Q: What does PBEsol give for Cs2HfBr2Cl3I (space group Fmm2)?
A: The heat of formation is -1.89 eV/atom.

Q: What does HSE06 give for Sc4Co2Au (space group R-3m) (remark: doubtful: it includes the strain energy of another functional's geometry)?
A: The heat of formation is -0.26 eV/atom.

Q: What does HSE06 give for monoclinic TiMoS$_{2}$Se$_{2}$ (space group Pm) (remark: doubtful: it includes the strain energy of another functional's geometry)?
A: The heat of formation is -1.00 eV/atom.

Task: estimate the SevenNet-0 (machine-learned potential) result for La2Zn3Ga2 (space group C2/m).
Answer: heat of formation -0.49 eV/atom

Task: estimate the r2SCAN result for monoclinic ordered SrCuInSe$_{2.5}$S$_{0.5}$ (space group Cm).
Answer: heat of formation -1.08 eV/atom

Q: What does r2SCAN-L give for monoclinic Y$_{4}$CSeS$_{2}$ (space group P2/m) (remark: doubtful: it includes the strain energy of another functional's geometry)?
A: The heat of formation is -1.79 eV/atom.

Task: estimate the LDA result for trigonal ordered Ba$_{0.25}$Sr$_{0.75}$Si$_{2}$ (space group P-3m1).
Answer: heat of formation -0.49 eV/atom

Q: What does HSE06 give for TlInCdGeSe4 (space group I222)?
A: The heat of formation is -0.46 eV/atom.

Task: estimate the r2SCAN+D3(BJ)-ATM+SOC result for CsI2 (space group C2/m).
Answer: heat of formation -1.44 eV/atom

Task: estimate the LDA result for tetragonal SnPb$_{7}$S$_{2}$Se$_{4}$Te$_{2}$ (space group I4/mmm) (remark: doubtful: it includes the strain energy of another functional's geometry).
Answer: heat of formation -0.51 eV/atom

Q: What does r2SCAN+SOC give for tetragonal Mg$_{2}$PdBi (space group P4/mmm)?
A: The heat of formation is -0.37 eV/atom.

Q: What does r2SCAN+SOC give for KGeF3 (space group P21/m) (remark: doubtful: it includes the strain energy of another functional's geometry)?
A: The heat of formation is -2.63 eV/atom.